{"formula": "Ni2Zn3Zr", "sg": "P6/mmm, No. 191", "xc": "DFT-PBEsol", "remark": "doubtful: two programs disagree under PBEsol", "frequency of the lowest Γ-point optical mode (negative values denote imaginary frequencies) [1/cm]": 33.52}
{"formula": "GeO6Si2", "sg": "Cm, No. 8", "xc": "DFT-HSE06", "mean atomic volume [Å^3/atom]": 8.6}
{"formula": "Al3Cu3S2Se4", "sg": "Cm, No. 8", "xc": "DFT-HSE06", "m_e* [m_e]": 0.17}
{"formula": "ordered Sn0.25Si0.75O2", "sg": "C2/m, No. 12", "xc": "rigid-ion Morse (force field)", "mean atomic volume [Å^3/atom]": 9.2}